Calculated properties

r2SCAN+rVV10//rev-vdW-DF2 gives the reaction CoH(PF3)4(g) + 2 SiH2Cl2(g) → CoSi2(s) + 4 PF3(g) + 1/2 H2(g) + 4 HCl(g) (remark: this method missed its lab check, putting depositions too far uphill) a reaction energy (electronic) of 4.55 eV, a Gibbs free energy of reaction at 200 °C and 1 bar partial pressure of each gas of 0.49 eV, a Gibbs free energy of reaction at 300 °C and 1 bar partial pressure of each gas of -0.29 eV and a Gibbs free energy of reaction at 400 °C and 1 bar partial pressure of each gas of -1.05 eV.
HSE06+D3(BJ) gives the H interstitial near the amorphous Al₂O₃/monolayer MoS₂ interface (0.4 Å from interface 2 on the monolayer MoS₂ side, q = +1: bonded to 1 O, q = -1: bonded to 1 Al) (remark: one site in one model) a net magnetic moment (spin only) in charge state 0 of 1 μB, a nearest-neighbor distance of the H atom, to S, charge state 0 of 1.374 Å, an IAO-based partial atomic charge on H at total charge 0 of 0.10 e and a peak single-atom spin from Hirshfeld population analysis, on Mo, in the 0 charge state of 0.68 μB.
r2SCAN predicts that Pt hopping between interstitial positions in hexagonal ZrB₂ (zirconium diboride) [P6/mmm] (remark: not checked against measurements; a lower path may be missing) has a migration energy in the (001) plane of 4.44 eV, an upper bound on the barrier to 3D long-range migration, Em of 4.46 eV and a migration barrier for purely interstitial diffusion, without occupying a host lattice site of 0.33 eV.
r2SCAN-D4//ωB97X-D3(BJ) gives the pre-reaction complex of the gas-phase ligand exchange RuHCl(CO)₃ + SiH₄ → RuH₂(CO)₃ + SiH₃Cl (singlet spin state) (remark: not checked against measurements) an enthalpy change from the free reactants at 298 K of -42.1 kJ mol⁻¹.